Simulation summary

Ag$_3$PSe$_4$ (Pmn2$_1$); DFT-LDA; calculated largest gap near E$_F$: 0.216 eV; calculated occupied-unoccupied gap: 0.216 eV
InAl2P3 (R3); optB86b-vdW; calculated largest gap near E$_F$: 1.712 eV; calculated occupied-unoccupied gap: 1.712 eV
VSe (vanadium monoselenide) (Cmcm), Mg replacing vanadium, 1 in 16; HISS; calculated largest gap near E$_F$: 3.653 eV; calculated occupied-unoccupied gap: 3.653 eV; net magnetic moment of the simulation cell (spin only): 3 μ_B; highest spin moment of any atom: 2.696 μ_B
Al$_7$P$_3$As$_4$ (P1), S replacing As (site 4 of 4), 1 in 8; GAM; calculated largest gap near E$_F$: 1.822 eV; calculated occupied-unoccupied gap: 0.000 eV